First-principles data

## Ca₈PN₄ (001) surface (space group F-43m), 10.5 Å film
vdW-DF-C09 results
remark: doubtful: it includes the strain energy of another functional's geometry
γ_surf: 0.75 J/m2

## Ca₂ZrO₄ (010) surface (space group Pbam), 19.6 Å film
r2SCAN+D3(BJ)-ATM results
γ_surf: 1.43 J/m2

## TiTaAl₂C₄ (010) surface (space group C2/m), 7.7 Å film
DFT-LDA results
remark: doubtful: it includes the strain energy of another functional's geometry
γ_surf: 3.07 J/m2

## V₈Co (110) surface (space group I4/mmm), 18.5 Å film
r2SCAN+rVV10 results
γ_surf: 3.22 J/m2

## Cd2Hg2STe3 (space group R3m), (11-20) surface, 6.7 Å film
HSEsol results
remark: doubtful: it includes the strain energy of another functional's geometry
γ_surf: 0.23 J/m2

## Cd2Hg2ZnS5 (space group Cm), (010) surface, 6.1 Å film
optB88-vdW results
remark: doubtful: it includes the strain energy of another functional's geometry
γ_surf: 0.51 J/m2

## ScPdIn₂ (110) surface (space group C2/m), 4.5 Å film
PET-MAD-S 1.6 (machine-learned potential) results
γ_surf: 1.07 J/m2

## Pd₅Te (110) surface (space group C2/m), 9.2 Å film
PET-OMat-S (machine-learned potential) results
γ_surf: 0.94 J/m2

## Sr₃SiCl₂ (100) surface (space group Immm), 12.2 Å film
HSE06 hybrid DFT results
γ_surf: 0.40 J/m2

## ZrPdGe (010) surface (space group Pnma), 7.9 Å film
r2SCAN+D3(BJ)-ATM results
remark: doubtful: it includes the strain energy of another functional's geometry
γ_surf: 2.38 J/m2

## CdZn₄Se₂Te₃ (11-20) surface (space group R3m), 6.3 Å film
HSE06 hybrid DFT results
γ_surf: 0.25 J/m2

## V3Cr2Ru (space group P4/mmm), (101) surface, 11.0 Å film
r2SCAN+rVV10 results
γ_surf: 3.77 J/m2

## Na₂SrO₂ (11-20) surface (space group P-3m1), 9.4 Å film
HISS+SOC results
remark: doubtful: it includes the strain energy of another functional's geometry
γ_surf: 0.95 J/m2

## Sc3PtGa5 (space group P-62m), (10-10) surface, 17.2 Å film
HSEsol results
remark: doubtful: it includes the strain energy of another functional's geometry
γ_surf: 1.78 J/m2

## ScNiAlN (101) surface (space group P4/nmm), 9.4 Å film
SevenNet-0 (machine-learned potential) results
γ_surf: 1.28 J/m2

## SrGeF (space group R-3m), (11-20) surface, 6.1 Å film
WC results
remark: doubtful: it includes the strain energy of another functional's geometry
γ_surf: 0.70 J/m2

## SrO (strontium monoxide) (space group P6₃/mmc), (10-11) surface, 11.9 Å film
r2SCAN+SOC results
remark: doubtful: it includes the strain energy of another functional's geometry
γ_surf: 1.06 J/m2

## Pd₈GaGe₂ (001) surface (space group Immm), 17.4 Å film
r2SCAN meta-GGA results
γ_surf: 1.41 J/m2

## Pb₂CdS₃ (001) surface (space group Immm), 18.2 Å film
HSEsol results
remark: doubtful: it includes the strain energy of another functional's geometry
γ_surf: 0.42 J/m2

## SrPdAl₃ (100) surface (space group I4mm), 8.7 Å film
MACE-MPA-0 (machine-learned potential) results
γ_surf: 0.96 J/m2

## LaAu2Ag2 (space group I4/mmm), (101) surface, 11.5 Å film
N12 results
γ_surf: 0.98 J/m2

## Ba2BiNbO6 (space group C2/m), (010) surface, 9.0 Å film
r2SCAN meta-GGA results
γ_surf: 0.85 J/m2

## LiVSe₂ (11-20) surface (space group R3m), 16.8 Å film
r2SCAN meta-GGA results
γ_surf: 0.74 J/m2

## Cd₂HgS₂Te (100) surface (space group I-4m2), 8.6 Å film
r2SCAN+D4 results
γ_surf: 0.36 J/m2